With PBE0-D3(BJ)//ωB97X-D3(BJ), we obtain for the gas-phase dissociative electron attachment e⁻ + HfMe(NMe2) → HfMe + NMe2⁻ (remark: not checked against measurements; the spin-orbit correction may lower a closed shell slightly too much) a reaction threshold energy from thermochemistry at 0 K of 3.49 eV.
Calculations on the gas-phase ion-pair formation e⁻ + SnEt2Cl2 → SnEt2Cl⁺ + Cl⁻ + e⁻ with r2SCAN-D4//ωB97X-D3(BJ) (remark: not checked against measurements) yield a reaction threshold energy from thermochemistry at 0 K of 7.23 eV.
Calculations on O-deficient site (V_O) with 2 H added, close to the a-Al2O3/a-InGaZnO4 interface (in the amorphous Al2O3, 0.4 Å away from interface 2) with TASK (remark: one site in one model; a metastable level in HSE06; the same calculation in HSE06 missed its lab check) yield a (+1/0) charge transition level above the VBM of amorphous InGaZnO4 of 0.95 eV.
With HSE06-D3(BJ)//r2SCAN+rVV10 with a ωB97M-V cluster correction, we obtain for the reaction Cl* + H* → HCl(g) (recombinative desorption) at the two atoms of one dimer (C-Cl and C-H) on otherwise H-covered diamond(001)-2×1 (in-plane supercell area 1.01 nm²) (remark: not checked against measurements) a reaction energy with products at infinite separation of 3.27 eV.
Calculations on an O atom (bonded to 2 Si of the surface) of reacted H2O2 (split into H2O (with no bond to the surface) and O (on Si)) on Si(100)-(2×1) with every dimer capped by one NH2 and one H, the NH2 groups aligned on one side of the row (surface coverage 0.85 nm⁻²) with PBEsol ΔSCF on r2SCAN+rVV10 geometries (remark: other products may be lower) yield an O 1s binding energy (referenced to the vacuum level of the adsorbate-free surface, calibrated to one measured line) of 535.55 eV.
Calculations on the gas-phase F-loss channel [(CF3)2CHOH]⁺ → [CF3CH(CF2)OH]⁺ + F (parent molecule: hexafluoroisopropanol) with ωB97M-V//ωB97X-D3(BJ) (remark: not checked against measurements) yield a reaction energy for dissociation at 0 K of 2.26 eV.
Calculations on antipolar orthorhombic (Pbca) ZrO2 with Ce on 18.8% of the cation sites (stress-free, one quasi-random Zr26Ce6O64 cell) with r2SCAN+rVV10 (remark: not checked against measurements) yield a calculated band gap (counting any defect levels) of 2.4 eV.
Calculations on Br migration by the interstitial mechanism in HfZrO4 (space group Pc) (an ordered alloy, path: the lowest for long-range travel along one line, charge +1) with PBEsol (remark: a rival form or path lies close; not checked against measurements) yield an activation volume for migration (positive when the barrier increases with pressure) of -1.2 Å^3, a ∂Em/∂ε_biax in the (001) plane, tensile strain positive of 122 meV/% and a strain coefficient of the migration energy under uniaxial tension along [100] of 38 meV/%.
With HSE06, we obtain for a carbon atom occupying an oxygen lattice site (C_O) in m-zirconia (charge +1, spin 1/2, on the O site with 3 Zr at a mean 2.09 Å, about C1 symmetry, nucleus: Zr with 6 O at 2.08 to 2.26 Å and 1 C at 2.29 Å, 2.29 Å from the atom with the most spin) (remark: this charge is never the stable one; the isotropic part is numerically unsure by about 3 MHz; the isotropic part lacks core polarization) an isotropic hyperfine parameter a for zirconium-91 of -7.95 MHz.
Calculations on the silicon self-interstitial (Si_i) in quartz (silica) (space group P3221, trigonal) (ground-state configuration in each charge state) with HSE06 (remark: a doubtful state; depends on the cell's size; an unsure charge correction; energies and stresses disagree on it; not checked against measurements) yield a dε(+4/+2)/dP, referenced to the VBM of 53 meV/GPa and a pressure coefficient of the energy separation from the (+4/+2) level up to the CBM of 52 meV/GPa.
With r2SCAN+rVV10, we obtain for ZnEt2 adsorbed on bare GaAs(110) (coverage 0.74 per nm², intact) (remark: at best metastable, as a reacted form is lower in r2SCAN+rVV10) an adsorption-induced deformation energy of the surface of 0.13 eV, a ΔE_def of the adsorbate of 0.23 eV, an interaction term of the adsorption energy, with adsorbate and surface in their deformed geometries of -1.36 eV and a change in nonlocal dispersion energy on adsorption of -0.41 eV.
With transition-state theory on optB88-vdW//r2SCAN+rVV10, we obtain for the reaction N-H* + Ru(EtCp)2 → N-Ru(EtCp)* + EtCpH (Ru(EtCp)2 = bis(ethylcyclopentadienyl)ruthenium) at a full inhibitor layer of CF3COOH (bound by CF3COOH + NH2* → C2O2F3* + NH3; 3.4 per nm²), less one molecule per cell, on a-Si3N4 with 4.3 NH2/nm² and 4.3 NH/nm² (surface cell area 1.16 nm², p = 10 Pa) (remark: not checked against measurements; its edge-sharing tetrahedra may be unusually reactive; one patch of a glass that a learned potential made; the slab has a lower form; with estimated vibrations) a log10 of the net rate per site in s⁻¹ at 150 °C, ignoring competing reactions of -22.1, a log10 of the net rate per site in s⁻¹ at 250 °C, ignoring competing reactions of -18.1 and a log10 of the net rate per site in s⁻¹ at 350 °C, ignoring competing reactions of -15.4.